DFT results

At the rev-vdW-DF2//r2SCAN+rVV10 level, H/rutile-SnO2(110) (clean surface) (coverage of 0.78 × 10¹⁴ cm⁻²) (remark: not checked against measurements; a self-trapped state could be lower; the gap nearly closes, so it's sensitive to the cell and method; depends on the slab's thickness) shows an adsorption energy (negative if bound) of -3.90 eV and an adsorption energy (against half a free H2 molecule) of -1.47 eV. According to DFT-r2SCAN, the (102) symmetric tilt boundary about the [010] axis in rutile-phase TiO2 (remark: not checked against measurements) has a work of cleaving the perfect crystal on the boundary's planes of 3.80 J/m². At the r2SCAN+rVV10 level, layered hexagonal Al0.75Sc0.25N alloyed with B (2.08% of the cation sublattice), flat layers imposed (zero stress, one Al35Sc12BN48 special quasirandom structure (SQS)) (remark: not checked against measurements) shows an energy relative to the wurtzite phase of 117.4 meV per formula unit. According to DFT-r2SCAN, an O atom (bonded to 1 In and 2 Ga; to 1 In, 2 Ga and 1 Zn without the defect; 3.32 Å from the defect) at an O vacancy holding one H (charge -1; as H on metal; the missing O was bonded to 1 In, 1 Ga and 2 Zn; nearest metals Ga at 1.9 Å, In at 2.2 Å, Zn at 2.2 Å, Zn at 2.7 Å and Zn at 3.6 Å) in InGaZnO4 quenched into the amorphous state at 270 K ps⁻¹ (remark: such values missed their lab check; a learned potential made the glass; it may ionize in a larger cell; metals trap two of the electrons, and in HSE06 such forms are almost never as stable as charge +1) has a quadrupole coupling C_Q of ¹⁷O of 3.57 MHz and a field-gradient asymmetry η of 0.23. At the optB88-vdW//rev-vdW-DF2 level, the reaction CuCl* → Cu* + Cl* on Al-terminated θ-CuAl2(001) precovered with 4.1 CH3 per nm² (periodic surface cell of 1.46 square nanometres) (remark: the same calculation in rev-vdW-DF2 missed its lab check on clean surfaces' barriers; the surface itself rearranges; an adsorbed state may be short-lived; it may split as it lands; no saddle, as the path falls straight to the products; the top lies below the separated reactants or products) shows an energy of the proposed path's top above the adsorbed reactant of -0.03 eV. At the DFT-r2SCAN level, an ordered alloy formed by replacing 1 out of every 8 Al atoms with Mg in aluminium nitride (P6_3mc) (WZ structure, P3m1 Al7MgN8 cell, charge state q = 0, (10-10)[-12-10] shear loading, other σij = 0) shows a strain energy (at 1.4% shear strain) of 0.2 meV/atom, a strain energy (at 3.5% shear strain) of 2.5 meV/atom, a strain energy (at 7% shear strain) of 12.9 meV/atom, a strain energy (at 10.5% shear strain) of 31.5 meV/atom, a strain energy (at 14% shear strain) of 57.3 meV/atom and a strain energy (at 17.5% shear strain) of 88.6 meV/atom. According to transition-state theory on rev-vdW-DF2//r2SCAN+rVV10, the reaction Hf(NMe2)4 → Hf(NMe2)3* + NMe2* (Hf(NMe2)4 = tetrakis(dimethylamido)hafnium) on Mo(110), with half a layer of O in threefold hollows (2×1) (1.12 nm² cell, gas at 10 Pa) (remark: this method missed its lab check on sticking probabilities; from a constrained structure, not a true saddle; the adsorbed molecule has a nearly broken bond; with estimated vibrations) has a log10 of the rate constant of the reaction from the adsorbed state in s⁻¹ (250 °C) of -17.5. According to ωB97X-D3(BJ), the post-reactive complex for ZrCl4 + Al(CH3)3 → Zr(CH3)Cl3 + Al(CH3)2Cl (ligand exchange, gas phase) (spin singlet) has an entropy at 298 K and 1 bar relative to the separated reactants of -147.3 J/(mol K), a Cl-Al distance (additional bond between the two reactants) of 2.30 Å, a Cl-Al Mayer bond order (additional bond between the two reactants) of 0.58 and a total Hirshfeld charge on the first reactant's atoms of 0.02 e.